SrPb3Cu2O6 (space group C2); vdW-DF-cx; largest local spin magnetic moment μ_spin: 0.001 Bohr magnetons
orthorhombic Y2CaSe4 (space group Imma, no. 74), (110) surface plane, 5.8 Å film; DFT-HSE06; calculated lowest direct bandgap: 3.042 eV
monoclinic Al5TaTi4 (space group P2/m, no. 10), (110) surface plane, 5.2 Å film; DFT-HSE06; workfunction: 3.7 eV
monoclinic RuNb2Si2 (space group C2/m, no. 12), neutral Si vacancy (V(Si)), 30-atom cell, from the pure elements; mBEEF (remark: doubtful: it includes the strain energy of another functional's geometry); formation energy: 3.8 eV
Zr4C3O (space group Cmmm), neutral C vacancy (site 2 of 2), 32-atom cell, from the pure elements; DFT-PBEsol; formation energy: 1.2 eV
triclinic Ga3AlIn2N2As4 (space group P1, no. 1); PET-OMat-S (machine-learned potential); B_0: 72 GPa
hexagonal Ru6MgAs4 (space group P-6m2, no. 187), neutral Ru vacancy (V(Ru)) (11-fold site), 33-atom cell; DFT-HSE06; D(E) averaged from about 0.4 eV below to about 0.4 eV above E_F: 0.421 states/eV per atom
Sr4IrO6 (space group R-3c); BLYP; calculated E_g: 0.0 eV
InGa2AlO6 (space group R-3), (11-20) surface, 7.8 Å film; DFT-HSE06; conduction band minimum below the vacuum level: 4.5 eV
tetragonal CuAu3 (space group I4/mmm, no. 139), (100) surface plane, 9.9 Å film; HSE12s; calculated E_g: 0.0 eV; vs measured: bulk CuAu3 (ordered L1_2, Pm-3m): band gap = 0 eV (metallic, no gap)
orthorhombic Pb3SrS4 (space group Cmmm, no. 65), neutral Pb vacancy (V(Pb)) (site 1 of 2), 32-atom cell, from the pure elements; DFT-r2SCAN; formation energy: 3.2 eV
monoclinic Zn3AsBr2I (space group Pm, no. 6), neutral Zn vacancy (V(Zn)) (next to 1 As, 1 Br and 2 I), 28-atom cell, from the pure elements; PET-MAD-S 1.6 (machine-learned potential); formation energy: 2.1 eV
trigonal Sn3As2S6 (space group P-3, no. 147), (10-11) surface plane, 13.2 Å film; HISS (remark: doubtful: it includes the strain energy of another functional's geometry); surface energy γ: 0.0 J m⁻²
HgZnS2 (space group Pmc21), (010) surface, 20.7 Å film; HSEsol; conduction band minimum below the vacuum level: 4.6 eV
Cd4ZnSeTe4 (space group Cm), neutral Cd vacancy (site 2 of 4), 30-atom cell, from the pure elements; SCAN+rVV10 (remark: doubtful: it includes the strain energy of another functional's geometry); formation energy: 2.9 eV
CsAuI4O12 (space group C2), N substituting for O (site 3 of 6), 2.78% N; DFT-PBEsol; M_tot per cell: 1 Bohr magnetons; largest local spin magnetic moment μ_spin: 0.618 Bohr magnetons